Computed values

Q: What does HSE06 hybrid DFT give for S1 Zr2 [P-3m1]?
A: The lowest zone-center optical phonon frequency (negative if imaginary) is 131.7 1/cm.

Q: What does GAM give for ordered BeS0.5Te0.5 [I-42d] (+1.2% biaxial strain parallel to (001))?
A: The lowest zone-center optical phonon frequency (negative if imaginary) is 122.1 1/cm, the one-third of the trace of the high-frequency dielectric tensor is 6.464, the orientationally averaged refractive index in the long-wavelength limit is 2.542 and the signed birefringence (nε − nω) is -0.012.

Task: estimate the r2SCAN meta-GGA result for Cs3 S2 Se2 Ta1 [Fmm2] (-1% biaxial strain parallel to (001)).
Answer: lowest zone-center optical phonon frequency (negative if imaginary) 34.14 1/cm

Q: What does HSE06 hybrid DFT give for Si1 Te2 [Fd-3m]?
A: The lowest zone-center optical phonon frequency (negative if imaginary) is 38.32 1/cm.